DFT results

PBEsol+SOC predicts that Ti3RhMnCo [I4/mmm] has a density of states N(E) averaged over approximately E$_{F}$ ± 0.4 eV of 0.768 states/eV per atom, a maximum atom-resolved spin moment of 0.592 μB and a largest single-atom μ$_{orb}$ (magnitude) of 0.024 μB. r²SCAN+SOC gives Al$_{2}$BaO$_{9}$Sr$_{2}$Zr [P-3m1, no. 164] a density of states N(E) averaged over approximately E$_{F}$ ± 0.4 eV of 0.618 states/eV per atom. r2SCAN predicts that Ag$_{3}$BiMg$_{2}$O$_{6}$ [C2/m, no. 12] (fixed Na$_{3}$Mg$_{2}$BiO$_{6}$ cell) has a density of states N(E) averaged over approximately E$_{F}$ ± 0.4 eV of 0.172 states/eV per atom. PBEsol predicts that As$_{2}$CuGe [I-42d, no. 122] has a density of states N(E) averaged over approximately E$_{F}$ ± 0.4 eV of 0.428 states/eV per atom. PBEsol+SOC gives InNi$_{3}$ [P6$_{3}$/mmc, no. 194] a density of states N(E) averaged over approximately E$_{F}$ ± 0.4 eV of 1.215 states/eV per atom, a maximum atom-resolved spin moment of 0.167 μB and a largest single-atom μ$_{orb}$ (magnitude) of 0.013 μB. r²SCAN+rVV10+SOC gives Nb$_{10}$PbSn [C2/m, no. 12] a density of states N(E) averaged over approximately E$_{F}$ ± 0.4 eV of 0.777 states/eV per atom and an alloy formation enthalpy from the Cmmm parent compounds Nb$_{5}$Sn and Nb$_{5}$Pb of 0.492 meV per atom. r²SCAN+rVV10 gives Ta3V3Se4 [Amm2] a density of states N(E) averaged over approximately E$_{F}$ ± 0.4 eV of 0.775 states/eV per atom, an ω$_{max}$(Γ) of the simulation cell of 265.7 cm⁻¹ and an alloy formation enthalpy from the I4/mmm parent compounds Ta$_{3}$Se$_{2}$ and V$_{3}$Se$_{2}$ of 20.62 meV per atom. BEEF-vdW gives BaNiSi [P4/nmm, no. 129] a density of states N(E) averaged over approximately E$_{F}$ ± 0.4 eV of 0.770 states/eV per atom. TM gives La2ZnHgHf2As6 [Pm] a density of states N(E) averaged over approximately E$_{F}$ ± 0.4 eV of 0.154 states/eV per atom. r2SCAN predicts that La$_{4}$O [Pm-3m, no. 221] has a density of states N(E) averaged over approximately E$_{F}$ ± 0.4 eV of 1.077 states/eV per atom. BEEF-vdW gives IrRh [R-3m, no. 166] a density of states N(E) averaged over approximately E$_{F}$ ± 0.4 eV of 1.295 states/eV per atom. BEEF-vdW predicts that ordered BaMg$_{0.25}$Zn$_{0.75}$Ge [I-42m, no. 121] has a density of states N(E) averaged over approximately E$_{F}$ ± 0.4 eV of 0.196 states/eV per atom. TM gives AuCd$_{5}$Pd$_{2}$ [Cmmm, no. 65] a density of states N(E) averaged over approximately E$_{F}$ ± 0.4 eV of 0.332 states/eV per atom. r²SCAN+D3(BJ) predicts that Ru4Zr3Ge [Im-3m] has a density of states N(E) averaged over approximately E$_{F}$ ± 0.4 eV of 0.197 states/eV per atom and an alloy formation enthalpy from the Pm-3m parent compounds RuGe and RuZr of -69.26 meV per atom. r2SCAN gives CSc$_{3}$Si [Pm-3m, no. 221] a density of states N(E) averaged over approximately E$_{F}$ ± 0.4 eV of 0.424 states/eV per atom. r²SCAN+SOC gives Ba2SrCu3O6 [C2/m] (+2.4% biaxial strain in the (100) plane) (remark: doubtful: the average over energy may be far from the value at the Fermi level itself, and can even change the other way) a density of states N(E) averaged over approximately E$_{F}$ ± 0.4 eV of 0.220 states/eV per atom. r²SCAN+rVV10 gives CoMn [P4/mmm, no. 123] a density of states N(E) averaged over approximately E$_{F}$ ± 0.4 eV of 1.004 states/eV per atom, a spin polarization near the Fermi level of -67.95 % and a maximum atom-resolved spin moment of 3.610 μB. TM predicts that Ti7TaC4 [R3m] has a density of states N(E) averaged over approximately E$_{F}$ ± 0.4 eV of 0.570 states/eV per atom. r2SCAN gives Bi$_{2}$S$_{3}$SbSc$_{6}$ [C2/m, no. 12] a density of states N(E) averaged over approximately E$_{F}$ ± 0.4 eV of 0.474 states/eV per atom, an ω$_{max}$(Γ) of the simulation cell of 295.9 cm⁻¹ and an alloy formation enthalpy from the R-3m parent compounds Sc$_{2}$BiS and Sc$_{2}$SbS of 1.361 meV per atom. PBEsol+SOC gives C$_{4}$Cr [P4/mnc, no. 128] a density of states N(E) averaged over approximately E$_{F}$ ± 0.4 eV of 0.361 states/eV per atom, a maximum atom-resolved spin moment of 2.391 μB and a largest single-atom μ$_{orb}$ (magnitude) of 0.031 μB. PBEsol predicts that BaSr3Al8 [P3m1] has a density of states N(E) averaged over approximately E$_{F}$ ± 0.4 eV of 0.502 states/eV per atom, a G$_{H}$ of 34.05 GPa, a VRH-averaged elastic modulus E of 83.05 GPa, a second-order elastic constant C$_{11}$ of 105.1 GPa, a second-order elastic constant C$_{12}$ of 22.59 GPa and a second-order elastic constant C$_{13}$ of 27.32 GPa. r2SCAN predicts that In$_{2}$NSb [P3m1, no. 156] (remark: doubtful) has a density of states N(E) averaged over approximately E$_{F}$ ± 0.4 eV of 0.355 states/eV per atom. LDA predicts that Pd$_{2}$Pt$_{2}$Zn [C2/m, no. 12] has a density of states N(E) averaged over approximately E$_{F}$ ± 0.4 eV of 1.012 states/eV per atom. BEEF-vdW gives AlRu [P2$_{1}$/m, no. 11] (fixed AlCu cell) (remark: doubtful: a control may not isolate what it is meant to, or may not be quite as described) a density of states N(E) averaged over approximately E$_{F}$ ± 0.4 eV of 0.794 states/eV per atom.